cubic Al₃InP₄ (P4̄3m, #215), Cr substitutional on Al, alloy with ordered site occupancies
functional: HSE06 hybrid DFT
shortest Cr–P bond length, q = -2: 2.45 Å
off-center displacement of Cr (charge state -2): 0.00 Å